1. h-boron nitride (space group P63/mmc), vacant B site (Va_B), at the measured lattice, charge -1, spin 1, about D3h symmetry, nucleus: B with 3 N at 1.44 to 1.45 Å, 3.3 Å from the atom with the most spin, mean of 6 alike: r²SCAN on HSE06 geometries (remark: in a test radical the isotropic part was over 25% off the all-electron value) isotropic component of the boron-11 hyperfine interaction 0.02 MHz, dipolar hyperfine coupling T of ¹¹B (A∥ = a_iso + 2T) 0.36 MHz